Simulation summary

ZnFe3O2(PO4)2 (P21/c, No. 14)
functional: r2SCAN+U
volume: 11.1 Å³/atom

LiCrO2 (lithium chromium oxide) (Cmc21, No. 36)
functional: r2SCAN+U
formation energy: -2.39 eV/atom

karrooite (magnesium dititanate)
functional: r2SCAN meta-GGA
bulk modulus: 178 GPa
experiment: bulk modulus = 165 GPa (karrooite, pseudobrookite type, ordered cations, isothermal, K' fixed at 4, high-pressure X-ray diffraction)

AgBaYS3 (Cmcm, No. 63)
functional: DFT (PBE)
magnetic moment: 0.00 μB/atom